Computed values

crystal, symmetry, case, method, remark, net spin moment of the cell [μB], largest spin moment on one atom [μB]
GdAlO3, Imma, "N substituting for O (5-fold site), 1 in 24", Hartree-Fock, -, 57, 7.050
CdSnZn₂Te₄, "I4̄, #82", "gallium-for-cadmium substitution, 1 in every 4 substituted", DFT (r2SCAN), doubtful, 0.500, 0.122
YSc3In2N6, C2, "Hg substituting for In (site 1 of 2), 25% Hg", r2SCAN+D3(BJ)-ATM, -, 1, 0.182
As₅Te₇I, "P1, #1", "neutral iodine on the tellurium site (site 3 of 7), supercell of 26 atoms", r2SCAN+rVV10, doubtful, 1, 0.203
tetragonal BaMoO₄, -, "lead-for-molybdenum substitution, 1 in every 4 substituted", TM, -, 2, 0.697
famatinite-type InGa₃P₄, "I4̄2m, #121", "neutral phosphorus on the gallium site (site 1 of 2), supercell of 32 atoms", optPBE-vdW, doubtful, 0.219, 0.027
NaC2O2, P21/c, "N substituting for O (4-fold site), 12.5% N", DFT-LDA, -, 1, 0.444
Cs₂PoI₆, "Fm3̄m, #225", "tantalum-for-polonium substitution, 1 in every 4 substituted", DD-r2SCANH, -, 1, 0.748
MgHgO₂, "R3̄m, #166", "silver-for-mercury substitution, 1 in every 13 substituted", BEEF-vdW, -, 0.999, 0.191
TiSnS4, P-3m1, "Al substituting for Ti, 12.5% Al", HSE06+D3(BJ), doubtful, 0.500, 0.079
GaAl₆P₄As₃, "R3m, #160", "neutral aluminum vacancy defect (site 3 of 6), supercell of 42 atoms", DFT (PBEsol), "doubtful: the moment doesn't fit the electron count, so bands are partly filled on this k-mesh", 0.750, 0.234
β-B₃Si, -, "beryllium-for-boron substitution (site 1 of 4), 1 in every 48 substituted", r2SCAN+D3(BJ), doubtful: the cell isn't fully relaxed, 0.996, 0.089